silicon (Fd-3m), (110) cleavage, cut across the 1.92 Å interlayer gap by DFT (r2SCAN) (remark: on a k-mesh that may miss the band edges) => computed energy gap Eg with the separation across the cleavage plane rigidly increased by 0.15 Å 0.79 eV, computed energy gap Eg with the separation across the cleavage plane rigidly increased by 0.3 Å 0.75 eV, computed energy gap Eg with the separation across the cleavage plane rigidly increased by 0.45 Å 0.71 eV, computed energy gap Eg with the separation across the cleavage plane rigidly increased by 0.6 Å 0.61 eV, computed energy gap Eg with the separation across the cleavage plane rigidly increased by 0.72 Å 0.51 eV, computed energy gap Eg with the separation across the cleavage plane rigidly increased by 0.8 Å 0.43 eV